{"compound": "(101) facet of SiO2 (α-cristobalite) terminated by NH2 at an areal density of 4.9 nm⁻²", "system": "band of the symmetric C-H stretch of CH3 bonded to N (2 modes per cell) at the reacting site after the step N-H* + Hf(NEtMe)4 → N-Hf(NEtMe)3* + HNEtMe, cell area 1.6 nm²", "method": "GGA-PBEsol", "remark": "not checked against measurements; one of several forms of this termination; the product may have lower forms; rough, from few k-points", "integrated IR absorption intensity per cell, summed over both in-plane polarisations [km/mol]": 100}
{"compound": "amorphous In-Ga oxide (In:Ga = 1:1)", "system": "O atom (bonded to 2 In and 1 Ga at 1.93 to 2.21 Å), defect-free, quenched sample 4", "method": "r²SCAN", "remark": "such values missed their lab check; a learned potential made the glass", "C_Q(¹⁷O) [MHz]": 6.15, "EFG asymmetry parameter η": 0.49}